[r2SCAN] TaBO4 (I41/a): density = 8.71 g/cm³, energy above competing phases = 208 meV/atom, cohesive energy = 6.97 eV/atom [experiment: TaBO4 (behierite, I41/amd): density = 7.86 g/cm³]
[r2SCAN] hexagonal TaWTe4 (P-6m2, hexagonal): share of sunlight that a flat surface absorbs = 63 %, plasmonic quality −ε1/ε2 at 633 nm = 0.00, reflectance at 633 nm = 39 %, transmittance of daylight through a film 10 nm thick = 34 %
[r2SCAN] tetragonal Mg2Rh (I4/mmm, tetragonal): resistivity at 300 K = 6.1 μΩ cm
[HSE06+D3] tetragonal Li2CN2 (I4/mmm, tetragonal): calculated band gap = 4.94 eV